Simulation summary

Q: What does PBEsol give for a F_O center (site 1 of 2) in monoclinic SrCa2Cu3O6 (#10) (substitution level 1/12)?
A: The density of states within about 0.4 eV of the Fermi level is 0.190 states/eV per atom.